{"compound": "Al₂CuO₆Sb", "space_group": "I4₁/amd", "method": "r²SCAN+rVV10", "calculated E_g^dir [eV]": 0.49}
{"compound": "AgCrVO4", "space_group": "Pnma", "method": "r²SCAN+U", "volumetric mass density [g/cm3]": 6.24, "E_compound − E_competing phases [meV atom⁻¹]": 119}
{"compound": "Al₂Ge₂K₃Mn₅O₁₈", "space_group": "P1", "method": "r2SCAN", "maximum atomic magnetic moment μ_max [Bohr magnetons]": 3.17, "net magnetization [T]": 0.00, "ferromagnetic stabilization energy relative to the lowest competing magnetic order [meV per magnetic atom]": -21}
{"compound": "Ba₂O₆PtSi", "space_group": "P3̄m1", "method": "r2SCAN", "atomic volume [Å3/atom]": 14.3}
{"compound": "IrMnO₆Ti", "space_group": "Pna2₁", "method": "r²SCAN+U", "calculated VBM–CBM gap [eV]": 0.15}
{"compound": "PtSnTe", "space_group": "Pca2₁", "method": "r2SCAN", "atomic volume [Å3/atom]": 23.4}
{"compound": "Fe3RuAl8", "space_group": "P42/mnm", "method": "r2SCAN", "net spin moment [μB per atom]": 0.00}
{"compound": "As₂K₂Ti", "space_group": "Ibam", "method": "r2SCAN", "compression modulus [GPa]": 24}